DFT results

[MACE-MPA-0 (machine-learned potential)] Ta4Au (Fmmm, #69): lowest zone-centre optic mode frequency (negative when imaginary) = 41.40 cm-1
[mTASK] C9H4ClN3S2 (P2_1/c, #14): directional harmonic mean hole mass ⟨1/mh*⟩⁻¹ = 4.070 m0
[HSE06] ordered SnCdSe1.5Te0.5 (C2/m, #12), at 0.5 GPa: calculated VBM–CBM gap = 0.00 eV
[PBEsol] ordered Hg0.5Zn0.5Se0.5Te0.5 (Pmn2_1, #31), +1% uniaxial strain along [100]: N(E) within ~0.2 eV of EF = 0.020 states/eV per atom, strain-induced change in total energy = 0.388 meV/atom, uniaxial stress (+ tensile, − compressive) = 0.482 GPa
[PET-OMat-S (machine-learned potential)] HfLi4Zn (F-43m, #216): bulk modulus = 38 GPa
[AM05+U] ordered CuBS1.5Se0.5 (Pc, #7): V/N = 14.5 Å^3/atom
[MACE-MPA-0 (machine-learned potential)] Ti2RuFeO6 (Cm) (remark: doubtful: it relaxed to a cell whose proportions differ from the given one's by over 8%; without LO-TO splitting): top zone-centre optical mode = 819 cm-1
[HSE06] LaSc3As4Se4 (Pm, #6), on the lattice of LaSc3As4Te4: calculated VBM–CBM gap = 0.58 eV
[MACE-MPA-0 (machine-learned potential)] Fe3Ni (P4/mmm, #123): bulk modulus = 184 GPa
[PBEsol+DMFT] Mo2VSe2Te4 (P3m1, #156), +2% biaxial strain in the (0001) plane: maximum long-time d-shell magnetic moment in the paramagnetic phase = 0.798 Bohr magnetons, largest instantaneous d-shell moment m_inst = 1.950 Bohr magnetons, quasiparticle mass enhancement = 1.701
[mBJ] Mg3WN4 (C2/m), +0.5% biaxial strain in the (001) plane: directional harmonic mean hole mass ⟨1/mh*⟩⁻¹ = 0.957 m0
[EAM (force field)] TiMoCo10 (R-3): C44 = 43.50 GPa, Poisson's ratio (Hill) = 0.385, vL (polycrystal) = 5.034 km s⁻¹, transverse wave speed cT in a polycrystalline solid = 2.177 km s⁻¹, ΘD (elastic) = 319.5 K